According to optB86b-vdW on r²SCAN geometries, Au dissolved in trigonal V2N (space group P-31m) (rich limits from the elemental reference phases or the onset of spontaneous vacancy formation, neglecting secondary compound phases) (remark: the same calculation in r2SCAN missed its lab check; this route is in doubt) has an activation energy for V-vacancy-mediated diffusion at equilibrium under V-rich conditions, referenced to the most stable site of 4.99 eV and an activation energy for V-vacancy-mediated diffusion at equilibrium under N-rich conditions, referenced to the most stable site of 3.34 eV.
According to PBEsol on r²SCAN geometries, Pt dissolved in hexagonal VN (space group P-6m2) (rich limits from the elemental reference phases or the onset of spontaneous vacancy formation, neglecting secondary compound phases) (remark: the same calculation in r2SCAN missed its lab check; this route is in doubt) has an activation energy for V-vacancy-mediated diffusion at equilibrium under V-rich conditions, referenced to the most stable site of 7.03 eV and an activation energy for V-vacancy-mediated diffusion at equilibrium under N-rich conditions, referenced to the most stable site of 4.28 eV.